Simulation summary

Q: What does HSE give for fluorine substituting for oxygen in ferroelectric orthorhombic HfO2 (charge 0, spin 1/2, on the O site with 3 Hf at a mean 2.10 Å, about C1 symmetry, nucleus: Hf with 7 O at 2.06 to 2.22 Å, 3.38 Å from the atom with the most spin) (remark: hardly checked against measurements for such a metal; this charge is never the stable one; the electron may be partly the host's own; the orbital term is left out, and may be large; the isotropic part lacks core polarization)?
A: The principal ¹⁷⁷Hf hyperfine value (smallest in size) is 28.8 MHz, the principal ¹⁷⁷Hf hyperfine value (middle in size) is 31.1 MHz and the principal ¹⁷⁷Hf hyperfine value (largest in size) is 32.3 MHz.